Relaxed structures from a DFT study of Mn on Ga's site in GaP (F-43m)

They can include metastable forms and reference structures, such as a clean host or a free molecule. Learned potentials proposed many of the starting structures, and made any amorphous part.

A periodic cell (Ga107MnP108, charge -1, net moment 5 μB), relaxed in HSE06:
216
Lattice="0 0 16.3558 0 16.3559 0 -16.3559 0 0" pbc="T T T"
Ga -10.913 0 0
Ga -5.442 0 0
Mn 0.002 -0.002 0.002
Ga -13.628 2.728 0.025
Ga -8.178 2.725 0
Ga 0 5.442 0
Ga -10.897 5.459 0.002
Ga -13.631 8.178 0
Ga -8.178 8.178 0
Ga -2.725 8.178 0
Ga -5.459 10.897 0.002
Ga 0 10.913 0
Ga -8.178 13.631 0
Ga -2.728 13.628 0.025
P -14.959 1.398 1.397
P -9.542 1.363 1.363
P -4.081 1.362 1.363
P -12.252 4.104 1.363
P -6.815 4.089 1.364
P -1.362 4.081 1.363
P -14.993 6.814 1.363
P -9.536 6.82 1.365
P -4.089 6.815 1.364
P -12.267 9.542 1.363
P -6.82 9.536 1.365
P -1.363 9.543 1.363
P -14.994 12.275 1.362
P -9.541 12.267 1.363
P -4.104 12.252 1.363
P -12.275 14.994 1.362
P -6.814 14.993 1.363
P -1.398 14.959 1.397
Ga -13.628 0.025 2.728
Ga -8.178 0 2.725
Ga -16.331 2.728 2.728
Ga -10.905 2.728 2.728
Ga -5.445 2.72 2.72
Ga -2.72 5.445 2.72
Ga -13.628 5.451 2.728
Ga -8.177 5.451 2.726
Ga -10.905 8.179 2.726
Ga -5.451 8.177 2.726
Ga 0 8.178 2.725
Ga -13.636 10.911 2.719
Ga -8.179 10.905 2.726
Ga -2.728 10.905 2.728
Ga -10.911 13.636 2.719
Ga -5.451 13.628 2.728
Ga -0.025 13.628 2.728
Ga -2.728 16.331 2.728
P -12.252 1.363 4.104
P -6.815 1.364 4.089
P -1.362 1.362 4.081
P -14.993 4.104 4.104
P -9.539 4.091 4.091
P -4.087 4.087 4.087
P -12.265 6.817 4.09
P -6.814 6.814 4.09
P -1.364 6.815 4.089
P -14.992 9.542 4.089
P -9.542 9.542 4.09
P -4.091 9.539 4.091
P -12.269 12.269 4.087
P -6.817 12.265 4.09
P -1.363 12.252 4.104
P -14.994 14.994 4.08
P -9.541 14.992 4.089
P -4.104 14.993 4.104
Ga 0 0 5.443
Ga -2.72 2.72 5.446
Ga -5.449 5.449 5.45
Ga -10.907 10.907 5.449
Ga -13.636 13.636 5.445
Ga -10.897 0.002 5.459
Ga -5.459 -0.002 5.459
Ga -13.628 2.728 5.451
Ga -8.177 2.726 5.451
Ga -16.354 5.459 5.459
Ga -10.904 5.452 5.452
Ga -13.63 8.179 5.451
Ga -8.178 8.178 5.451
Ga -2.726 8.177 5.451
Ga -5.452 10.904 5.452
Ga -0.002 10.897 5.459
Ga -8.179 13.63 5.451
Ga -2.728 13.628 5.451
P -14.993 1.363 6.813
P -9.536 1.365 6.82
P -4.089 1.364 6.815
P -12.265 4.091 6.817
P -6.814 4.09 6.815
P -1.364 4.089 6.815
P -14.991 6.82 6.819
P -9.54 6.815 6.815
P -4.09 6.814 6.815
P -12.266 9.542 6.814
P -6.815 9.541 6.815
P -1.365 9.536 6.82
P -14.992 12.267 6.814
P -9.542 12.266 6.814
P -4.09 12.265 6.817
P -12.267 14.992 6.814
P -6.82 14.991 6.819
P -1.363 14.993 6.813
Ga -13.631 0 8.178
Ga -8.178 0 8.178
Ga -2.725 0 8.178
Ga -10.905 2.726 8.179
Ga -5.451 2.726 8.177
Ga 0 2.725 8.178
Ga -13.63 5.451 8.179
Ga -8.178 5.451 8.178
Ga -2.726 5.451 8.177
Ga -10.904 8.178 8.178
Ga -5.451 8.178 8.178
Ga 0 8.178 8.178
Ga -13.63 10.905 8.176
Ga -8.178 10.905 8.178
Ga -2.726 10.905 8.179
Ga -10.905 13.63 8.176
Ga -5.451 13.63 8.179
Ga 0 13.631 8.178
P -12.267 1.364 9.541
P -6.819 1.365 9.537
P -1.362 1.362 9.543
P -14.992 4.089 9.541
P -9.541 4.09 9.542
P -4.09 4.09 9.539
P -12.266 6.814 9.541
P -6.815 6.815 9.541
P -1.365 6.819 9.537
P -14.991 9.536 9.536
P -9.54 9.541 9.54
P -4.09 9.541 9.542
P -12.265 12.265 9.539
P -6.814 12.266 9.541
P -1.364 12.267 9.541
P -14.993 14.993 9.542
P -9.536 14.991 9.536
P -4.089 14.992 9.541
Ga -10.897 -0.002 10.897
Ga -5.459 0.002 10.897
Ga 0 0 10.913
Ga -13.636 2.72 10.91
Ga -8.179 2.726 10.905
Ga -2.727 2.727 10.905
Ga -10.906 5.449 10.906
Ga -5.452 5.452 10.904
Ga -0.002 5.459 10.897
Ga -13.63 8.177 10.905
Ga -8.178 8.178 10.904
Ga -2.726 8.179 10.905
Ga -16.354 10.897 10.897
Ga -10.904 10.904 10.904
Ga -5.449 10.906 10.906
Ga -13.628 13.628 10.904
Ga -8.177 13.63 10.905
Ga -2.72 13.636 10.91
P -14.993 1.362 12.275
P -9.541 1.364 12.267
P -4.103 1.363 12.253
P -12.268 4.087 12.268
P -6.816 4.09 12.266
P -1.363 4.103 12.252
P -14.992 6.815 12.267
P -9.541 6.814 12.266
P -4.09 6.816 12.266
P -12.265 9.539 12.265
P -6.814 9.541 12.266
P -1.364 9.541 12.267
P -14.993 12.252 12.251
P -9.539 12.265 12.265
P -4.087 12.268 12.268
P -12.252 14.993 12.251
P -6.815 14.992 12.267
P -1.362 14.993 12.275
Ga -8.178 0 13.631
Ga -2.727 0.024 13.629
Ga -10.91 2.72 13.636
Ga -5.45 2.727 13.629
Ga -0.024 2.727 13.629
Ga -13.636 5.445 13.636
Ga -8.179 5.451 13.63
Ga -2.727 5.45 13.629
Ga -10.905 8.177 13.63
Ga -5.451 8.179 13.63
Ga 0 8.178 13.631
Ga -13.628 10.905 13.628
Ga -8.177 10.905 13.63
Ga -2.72 10.91 13.636
Ga -16.331 13.628 13.628
Ga -10.905 13.628 13.628
Ga -5.445 13.636 13.636
Ga -13.628 16.331 13.628
P -12.275 1.362 14.993
P -6.813 1.362 14.993
P -1.395 1.395 14.96
P -14.993 4.081 14.994
P -9.541 4.089 14.992
P -4.103 4.103 14.993
P -12.267 6.815 14.992
P -6.819 6.819 14.991
P -1.362 6.813 14.993
P -14.993 9.543 14.993
P -9.536 9.536 14.991
P -4.089 9.541 14.992
P -12.252 12.252 14.993
P -6.815 12.267 14.992
P -1.362 12.275 14.993
P -14.959 14.959 14.958
P -9.542 14.993 14.993
P -4.081 14.993 14.994
Ga -2.727 2.727 16.331
Ga -13.628 13.628 16.33
Ga -5.459 5.459 16.354
Ga -10.897 10.897 16.354

A periodic cell (Ga107MnP108, net moment 4 μB), relaxed in HSE06:
216
Lattice="0 0 16.3558 0 16.3559 0 -16.3559 0 0" pbc="T T T"
Ga -5.445 0.004 0
Ga -13.657 2.706 0.001
Ga -8.178 2.724 0.001
Ga -0.005 5.449 0.003
Ga -5.46 5.459 -0.001
Ga -13.631 8.178 0.001
Ga -2.726 8.177 0
Ga -16.352 10.906 0.001
Ga -10.896 10.896 0
Ga -8.179 13.632 0
Ga -10.912 16.351 0.003
P -15 1.371 1.434
P -9.544 1.361 1.362
P -4.083 1.371 1.359
P -12.279 4.079 1.365
P -6.816 4.089 1.362
P -1.368 4.088 1.365
P -14.994 6.815 1.363
P -9.543 6.812 1.363
P -4.091 6.817 1.363
P -12.264 9.539 1.363
P -6.811 9.546 1.362
P -1.361 9.541 1.361
P -14.986 12.264 1.363
P -9.541 12.268 1.363
P -4.075 12.279 1.36
P -12.276 14.989 1.363
P -6.813 14.996 1.36
P -1.361 14.978 1.417
Ga -13.622 0.003 2.743
Ga -8.179 0.001 2.725
Ga -2.723 0.018 2.734
Ga -10.907 2.722 2.726
Ga -5.449 2.727 2.723
Ga 0.001 2.749 2.75
Ga -13.633 5.452 2.727
Ga -8.178 5.45 2.725
Ga -2.726 5.453 2.725
Ga -10.903 8.178 2.725
Ga -5.451 8.18 2.724
Ga 0 8.178 2.727
Ga -13.628 10.902 2.726
Ga -8.176 10.908 2.723
Ga -2.719 10.907 2.723
Ga -16.34 13.617 2.744
Ga -10.908 13.632 2.723
Ga -5.446 13.638 2.72
P -12.256 1.363 4.104
P -6.815 1.365 4.087
P -1.364 1.373 4.104
P -14.992 4.107 4.11
P -9.543 4.089 4.087
P -4.09 4.091 4.09
P -12.265 6.814 4.088
P -6.815 6.817 4.087
P -1.365 6.817 4.09
P -14.991 9.539 4.09
P -9.538 9.542 4.087
P -4.088 9.545 4.086
P -12.265 12.266 4.09
P -6.809 12.27 4.084
P -1.361 12.258 4.101
P -14.986 14.99 4.104
P -9.541 14.992 4.087
P -4.089 14.997 4.093
Ga -2.726 8.181 5.45
Ga -5.45 10.907 5.449
Ga -8.175 13.631 5.447
Ga -5.454 0.007 5.454
Ga 0.001 0.001 5.456
Ga -13.629 2.727 5.455
Ga -8.179 2.727 5.45
Ga -2.73 2.733 5.46
Ga -10.904 5.451 5.451
Ga -5.453 5.454 5.45
Ga -0.003 5.463 5.463
Ga -13.628 8.176 5.452
Ga -8.177 8.179 5.45
Ga -16.35 10.897 5.459
Ga -10.901 10.904 5.45
Ga -13.624 13.626 5.46
Ga -2.722 13.633 5.453
Ga -10.897 16.353 5.459
P -14.992 1.364 6.819
P -9.538 1.364 6.818
P -4.093 1.366 6.82
P -12.265 4.09 6.818
P -6.818 4.091 6.813
P -1.365 4.094 6.821
P -14.991 6.819 6.82
P -9.541 6.815 6.814
P -4.091 6.818 6.813
P -12.263 9.539 6.813
P -6.814 9.543 6.813
P -1.364 9.54 6.816
P -14.99 12.263 6.819
P -9.536 12.266 6.811
P -4.089 12.268 6.813
P -12.262 14.991 6.819
P -6.815 14.993 6.814
P -1.363 14.994 6.819
Ga -13.629 -0.002 8.179
Ga -8.178 0.002 8.177
Ga -2.728 0.002 8.18
Ga -10.904 2.726 8.18
Ga -5.458 2.73 8.179
Ga -0.002 2.727 8.18
Ga -13.63 5.451 8.18
Ga -8.18 5.452 8.178
Ga -2.73 5.457 8.179
Ga -10.903 8.177 8.178
Ga -5.452 8.18 8.177
Ga -0.001 8.178 8.177
Ga -13.626 10.899 8.178
Ga -8.176 10.905 8.177
Ga -2.726 10.905 8.177
Ga -10.898 13.627 8.178
Ga -5.451 13.631 8.177
Ga 0.001 13.628 8.179
P -12.267 1.362 9.543
P -6.822 1.365 9.539
P -1.365 1.364 9.541
P -14.994 4.089 9.542
P -9.543 4.089 9.542
P -4.095 4.094 9.538
P -12.266 6.813 9.542
P -6.817 6.816 9.54
P -1.366 6.821 9.537
P -14.99 9.533 9.536
P -9.539 9.54 9.54
P -4.09 9.543 9.54
P -12.261 12.262 9.537
P -6.814 12.268 9.54
P -1.363 12.265 9.54
P -14.992 14.991 9.54
P -9.536 14.991 9.54
P -4.091 14.993 9.541
Ga -10.901 -0.001 10.901
Ga -5.46 0.002 10.897
Ga -13.635 2.722 10.907
Ga -8.183 2.726 10.907
Ga -2.731 2.73 10.899
Ga -10.907 5.449 10.906
Ga -5.456 5.454 10.905
Ga -0.003 5.46 10.897
Ga -13.629 8.174 10.905
Ga -8.179 8.178 10.904
Ga -2.728 8.18 10.904
Ga -10.901 10.902 10.904
Ga -5.451 10.906 10.904
Ga 0.001 10.892 10.892
Ga -13.626 13.624 10.898
Ga -8.175 13.63 10.905
Ga -2.724 13.633 10.903
Ga -0.002 16.354 10.903
P -14.987 12.246 12.244
P -15 1.36 12.271
P -9.545 1.361 12.271
P -4.103 1.367 12.25
P -12.272 4.085 12.27
P -6.82 4.09 12.267
P -1.37 4.103 12.251
P -14.994 6.813 12.268
P -9.542 6.813 12.267
P -4.093 6.819 12.265
P -12.264 9.536 12.266
P -6.815 9.542 12.266
P -1.363 9.54 12.266
P -9.538 12.266 12.266
P -4.087 12.269 12.267
P -12.262 14.987 12.258
P -6.814 14.994 12.268
P -1.362 14.992 12.267
Ga -8.178 0 13.633
Ga -2.726 0.024 13.612
Ga -10.915 2.718 13.636
Ga -5.452 2.729 13.628
Ga -0.025 2.731 13.615
Ga -13.636 5.446 13.633
Ga -8.183 5.45 13.63
Ga -2.73 5.455 13.627
Ga -10.904 8.175 13.63
Ga -5.454 8.18 13.629
Ga -0.001 8.177 13.631
Ga -13.626 10.901 13.627
Ga -8.176 10.905 13.629
Ga -2.723 10.906 13.629
Ga -16.335 13.615 13.602
Ga -10.904 13.627 13.63
Ga -5.446 13.635 13.631
Ga -13.64 16.335 13.623
P -12.284 1.35 14.996
P -6.813 1.364 14.993
P -1.393 1.389 14.971
P -15.006 4.08 14.993
P -9.546 4.084 14.994
P -4.104 4.105 14.991
P -12.27 6.811 14.994
P -6.821 6.818 14.991
P -1.364 6.814 14.992
P -14.992 9.541 14.992
P -9.537 9.537 14.992
P -4.087 9.542 14.992
P -12.252 12.25 14.991
P -6.813 12.271 14.992
P -1.352 12.268 14.985
P -14.982 14.943 14.97
P -9.544 14.993 14.994
P -4.079 15.005 14.987
Mn -16.345 0.005 16.341
Ga -2.729 2.738 16.332
Ga -5.445 10.911 16.35
Ga -13.623 13.619 16.335
Ga -2.702 13.648 16.338
Ga -10.911 5.446 16.354
Ga -8.178 8.178 16.353
